DFT results

PtPdGeSi (space group Pm, #6), 1/1 SL; PET-OMAD-S (machine-learned potential); θD from elastic constants 309.0 K
MgPb2ZnTe4 (space group Cm); PET-OMat-S (machine-learned potential); θD from elastic constants 147.1 K
Sn2ZrHfO8 (space group C222, #21); SevenNet-l3i5+D3(BJ) (machine-learned potential); θD from elastic constants 350.1 K
Mg6SSe5 (space group Cm, #8); PET-MAD-S 1.6 (machine-learned potential); θD from elastic constants 270.5 K
Nb2PSbS2 (space group Cm); PET-OMAD-S (machine-learned potential); θD from elastic constants 355.5 K
Nb3Ta3As2P4 (space group Imm2, #44), 1/1 SL; SevenNet-0 (machine-learned potential); θD from elastic constants 339.9 K
PdAuSn4Bi4 (space group C2), 1 + 1 superlattice; MACE-MPA-0 (machine-learned potential); θD from elastic constants 110.1 K
Hf2Zr2CN3 (space group C2/m), 2 + 2 superlattice; PET-OMAD-S (machine-learned potential); θD from elastic constants 549.6 K
CaSrH4 (space group P4/mmm, #123), 1/1 SL; r2SCAN+D3(BJ); θD from elastic constants 463.6 K
W2NbTaC2N2 (space group Pmm2, #25), 1/1 SL; PET-OMAD-S (machine-learned potential); θD from elastic constants 599.8 K
HfSnGeSiO8 (space group Cmm2), 1 + 1 superlattice; MACE-MPA-0 (machine-learned potential); θD from elastic constants 621.0 K
SnAlNi2Cu3Ag (space group Pmm2, #25), 1/1 SL; SevenNet-l3i5 (machine-learned potential); θD from elastic constants 284.1 K
WMoGe2Si2 (space group Amm2, #38), 1/1 SL; PET-OMat-S (machine-learned potential); θD from elastic constants 520.7 K
Zn4MgHf (space group F-43m, #216), 1/1 SL; PET-MAD-S 1.6 (machine-learned potential); θD from elastic constants 259.7 K
CoNi6Mn (space group Amm2, #38); MEAM (force field); θD from elastic constants 459.0 K
ZrNbN2 (space group C2/m); PET-OMAD-S (machine-learned potential); θD from elastic constants 625.4 K
KLaHfSnO6 (space group P4mm), 1 + 1 superlattice; MACE-MPA-0+D3(BJ) (machine-learned potential); θD from elastic constants 499.2 K
Cd2Mg2SeTe3 (space group Pmm2); PET-OMat-S (machine-learned potential); θD from elastic constants 177.9 K
Ni3SeS (space group R3), 1 + 1 superlattice; PET-OMat-S (machine-learned potential); θD from elastic constants 362.9 K
AuAgSrEuAs2 (space group P3m1, #156), 1/1 SL; PET-OMat-S (machine-learned potential); θD from elastic constants 218.1 K
VW2TiC2 (space group Pm, #6); PET-MAD-S 1.6 (machine-learned potential); θD from elastic constants 442.7 K
Al2SbAs (space group Pca2_1, #29), 2/2 SL; PET-OMat-S (machine-learned potential); θD from elastic constants 319.3 K
CdMgO2 (space group P-4m2, #115); GGA-PBEsol; θD from elastic constants 333.5 K
Ga2Al2Se3S3 (space group P1), 1 + 1 superlattice; PET-OMat-S (machine-learned potential); θD from elastic constants 277.4 K